| formula | space group | system | method | remark | result |
|---|---|---|---|---|---|
| Au3HgPt4Zr | Fmm2, no. 42 | - | DFT-r2SCAN | - | electronic density of states near the Fermi level (within about 0.4 eV) 0.357 states/eV per atom |
| Ba6O5F | C2/m | Cl substituting for O (site 3 of 3), 1 in 15 | DFT-HSE06 | - | electronic density of states near the Fermi level (within about 0.4 eV) 0.202 states/eV per atom |
| Ba2O6RuTi | P4/mmm, no. 123 | neutral native O interstitial (O_i), 30-atom cell | DFT-PBEsol | doubtful: the cells may be in different spin or electronic states, so their differences needn't come from the stated change | electronic density of states near the Fermi level (within about 0.4 eV) 0.310 states/eV per atom; M_tot per cell 0.128 μ_B; largest single-site spin moment (m_max) 0.835 μ_B |
| Mg2PdSc2 | I4/mmm, no. 139 | neutral Pd antisite on the Sc site (Pd_Sc), 25-atom cell | rMS-RPBEl | doubtful: the average over energy may be far from the value at the Fermi level itself, and can even change the other way | electronic density of states near the Fermi level (within about 0.4 eV) 0.630 states/eV per atom |
| Au6LaSi2 | P4/mmm, no. 123 | Ge dopant on a Si site (Ge_Si), 1 in 8 | DFT-PBEsol | - | electronic density of states near the Fermi level (within about 0.4 eV) 0.337 states/eV per atom |
| Ti2FeIr2PdZnGa | I212121 | - | DFT-HSE06 | - | electronic density of states near the Fermi level (within about 0.4 eV) 0.323 states/eV per atom; near-EF spin polarization 14.39 %; largest single-site spin moment (m_max) 2.696 μ_B |
| hexagonal Laves phase Os2Yb | - | Y dopant on an Yb site (Y_Yb), 1 in 12 | optB86b-vdW | - | electronic density of states near the Fermi level (within about 0.4 eV) 0.979 states/eV per atom |
| Mg4ScSe5 | I4/mmm, no. 139 | - | r²SCAN+SOC | - | electronic density of states near the Fermi level (within about 0.4 eV) 0.229 states/eV per atom |
| CN3Nb2Ta6 | P2/m, no. 10 | - | DFT-r2SCAN | - | electronic density of states near the Fermi level (within about 0.4 eV) 0.398 states/eV per atom |
| Ag5Pd7 | Pmm2, no. 25 | Li dopant on a Pd site (Li_Pd) (site 1 of 5), 1 in 21 | HISS | - | electronic density of states near the Fermi level (within about 0.4 eV) 0.350 states/eV per atom |
| AlBa2Ge4Mg3 | P-4m2, no. 115 | neutral native Ba interstitial (Ba_i), 30-atom cell | DFT-PBEsol | - | electronic density of states near the Fermi level (within about 0.4 eV) 0.239 states/eV per atom |
| Nb4Rh | R-3m, no. 166 | - | DFT-r2SCAN | - | electronic density of states near the Fermi level (within about 0.4 eV) 0.861 states/eV per atom |